We ran DFT-HSE06 on Li$_3$CdF$_6$ (R3) and found that its max abs(m) in Cd atomic spheres is 0.20 Bohr magnetons and its max abs(m) in F atomic spheres is 0.16 Bohr magnetons.
We ran DFT-HSE06 on CuFe$_2$F$_8$·2H$_2$O (C2/c) and found that its max abs(m) in Fe atomic spheres is 4.10 Bohr magnetons and its max abs(m) in Cu atomic spheres is 0.81 Bohr magnetons.
When K3Zn2F9 (P-3m1) is calculated with DFT-HSE06, the max abs(m) in Zn atomic spheres is 0.24 Bohr magnetons and the max abs(m) in F atomic spheres is 0.22 Bohr magnetons.
We ran DFT-HSE06 on MgZn$_2$Cr$_3$O$_8$ (R-3m) and found that its max abs(m) in Cr atomic spheres is 2.56 Bohr magnetons.
We ran DFT-HSE06 on Na$_5$Ce$_3$Se$_8$ (R-3m) and found that its max abs(m) in Ce atomic spheres is 1.00 Bohr magnetons.
When zircon-type praseodymium chromate(V) is calculated with DFT-HSE06 (remark: 4f moments left out), the max abs(m) in Cr atomic spheres is 0.76 Bohr magnetons.
We ran DFT-HSE06 on SrMnSbO$_6$ (P312) and found that its max abs(m) in Mn atomic spheres is 2.61 Bohr magnetons and its max abs(m) in O atomic spheres is 0.46 Bohr magnetons.
When CsZnFe$_2$Cl$_8$ (C2/m) is calculated with DFT-HSE06, the max abs(m) in Fe atomic spheres is 4.06 Bohr magnetons and the max abs(m) in Cl atomic spheres is 0.19 Bohr magnetons.